Calculated properties

According to r2SCAN meta-GGA, NbSnBaN$_{3}$ (space group No. 129) has an energy of formation of -0.83 eV per atom.